First-principles data

| compound | space group | functional | result |
|---|---|---|---|
| rhombohedral Ni15O16 | R-3m | r²SCAN+U | E_f -1.2 eV/atom |
| Cu2FeBr4 | I-42m | r²SCAN+U+rVV10 shifted to the HSE06 gap | calculated excess of the optical onset over the energy gap 0.41 eV; direct absorption edge (α = 10 μm⁻¹) 3.18 eV; linear absorption coefficient (direct transitions, 589 nm) 0.00 per μm; maximum theoretical PV efficiency for a 0.5-micrometer-thick absorber (direct absorption only) 4.9 % |
| monoclinic TlNaRb2Cl6 | P21/c | r²SCAN + spin-orbit coupling | valence-band spin splitting Δv 0.00 meV; valence-band spin-splitting constant 0.00 eV Å; SOC-induced conduction-band spin splitting 0.00 meV; CB spin-splitting coefficient α 0.00 eV Å |
| Hf2MnRh | Fm-3m | r²SCAN | reflectivity for light of wavelength 450 nm 51 %; reflectivity for light of wavelength 550 nm 51 %; reflectivity for light of wavelength 633 nm 54 %; reflectivity for light of wavelength 650 nm 54 % |